Task: estimate the r2SCAN+rVV10 result for triclinic C2H8ClN5O (space group P-1, no. 2).
Answer: theoretical band-gap energy 4.68 eV

Q: What does PBEsol give for tetragonal Ba5Bi2OTe (space group P4/mmm, no. 123)?
A: The theoretical band-gap energy is 0.37 eV.

Task: estimate the r2SCAN result for tetragonal LaCoSn6 (space group P4/mmm, no. 123) (at 1 GPa).
Answer: theoretical band-gap energy 0.00 eV

Task: estimate the LDA result for orthorhombic Cu2MoSe4 (space group Ama2, no. 40).
Answer: theoretical band-gap energy 0.00 eV

Task: estimate the SCAN result for cubic NbRu2Zn (space group Fm-3m, no. 225) (on the lattice of WRu2Zn).
Answer: theoretical band-gap energy 0.00 eV

Task: estimate the HSE06 result for orthorhombic MnNi5Ga6 (space group Immm, no. 71) (-1% biaxial strain in the (001) plane) (remark: not the ground state; doubtful: it relaxed to a cell whose proportions differ from the given one's by over 8%).
Answer: theoretical band-gap energy 0.00 eV

Task: estimate the TASK result for orthorhombic Cs2PtBi2 (space group Cmcm, no. 63).
Answer: theoretical band-gap energy 1.19 eV

Q: What does r2SCAN give for trigonal Sn3Pb3C4Ge2 (space group P3m1, no. 156) (at 1 GPa)?
A: The theoretical band-gap energy is 0.00 eV.

Q: What does SCAN+rVV10 give for rhombohedral Cu5Sn (space group R32, no. 155)?
A: The theoretical band-gap energy is 0.00 eV.
Measurements on Cu5Sn (phase not stated) find a band gap of 0 eV (metallic, no gap).

Q: What does HSE06 give for In2Ga3As3Sb2 (space group R3m)?
A: The theoretical band-gap energy is 0.00 eV.

Q: What does HSE06 give for cubic NiGe (space group P213, no. 198)?
A: The theoretical band-gap energy is 0.00 eV.

Q: What does PBEsol give for orthorhombic Ti3VMo4Pd4 (space group Amm2, no. 38)?
A: The theoretical band-gap energy is 0.00 eV.

Task: estimate the PBEsol+DMFT result for tetragonal Au4MnSe4 (space group I-42m, no. 121).
Answer: theoretical band-gap energy 0.00 eV

Task: estimate the HSE06@PBE result for Mg4S2SeTe (space group P3m1) (-2% biaxial strain in the (0001) plane).
Answer: theoretical band-gap energy 2.06 eV

Task: estimate the HSEsol result for Cs2LuScS4 (space group R-3m).
Answer: theoretical band-gap energy 2.63 eV

Q: What does PBEsol+SOC give for Sc3FeIn (space group Pm-3m)?
A: The theoretical band-gap energy is 0.00 eV.

Task: estimate the M08-HX result for SbS2 (space group C2/m).
Answer: theoretical band-gap energy 3.65 eV

Q: What does HSEsol give for TiNiAl6 (space group C2) (-0.8% uniaxial strain along [100])?
A: The theoretical band-gap energy is 0.00 eV.

Q: What does HSE06 give for CaSeO3 (space group P21/c) (+1.5% biaxial strain in the (010) plane, other dimensions held)?
A: The theoretical band-gap energy is 5.77 eV.

Q: What does v2-sregTM give for rhombohedral Co2S3 (space group R-3c, no. 167)?
A: The theoretical band-gap energy is 0.00 eV.

Q: What does HSEsol give for MoPtCo (space group P21/m)?
A: The theoretical band-gap energy is 0.00 eV.

Q: What does BEEF-vdW give for triclinic C18H14O2Se2 (space group P-1, no. 2) (at 2 GPa)?
A: The theoretical band-gap energy is 0.66 eV.

Q: What does HISS+SOC give for tetragonal La2Cu4P3 (space group I-4m2, no. 119) (on the lattice of La2Pd4P3)?
A: The theoretical band-gap energy is 0.00 eV.

Q: What does r2SCAN give for rhombohedral Rb2KAg3Sb2 (space group R-3m, no. 166) (+1% biaxial strain in the (10-10) plane)?
A: The theoretical band-gap energy is 1.58 eV.

Q: What does HSE06 give for WTeO6 (space group R-3)?
A: The theoretical band-gap energy is 3.36 eV.

Task: estimate the HSE06 result for Sn2Te2Se (space group Cmc21) (-2.25% uniaxial strain along [100]).
Answer: theoretical band-gap energy 0.00 eV

Task: estimate the MN12-SX result for α-NbO2 (space group I41/a, no. 88).
Answer: theoretical band-gap energy 1.69 eV
Measurements on it find a band gap of 0.88 eV.

Task: estimate the HSE06 result for monoclinic AgAu6In2 (space group C2/m, no. 12).
Answer: theoretical band-gap energy 0.00 eV

Q: What does HSE06 give for tetragonal Gd3Te2F4 (space group I4/mmm, no. 139)?
A: The theoretical band-gap energy is 0.00 eV.

Q: What does HSE06 give for Na2OsCl6 (space group R-3) (-1% biaxial strain in the (0001) plane) (remark: doubtful)?
A: The theoretical band-gap energy is 1.47 eV.

Task: estimate the HSE06 result for trigonal KPdAu3C6N6 (space group P312, no. 149) (remark: doubtful: a missing or small moment may come from starting with too little spin, or none).
Answer: theoretical band-gap energy 0.00 eV

Task: estimate the rev-vdW-DF2 result for GePBr (space group P63mc) (at 2 GPa).
Answer: theoretical band-gap energy 0.00 eV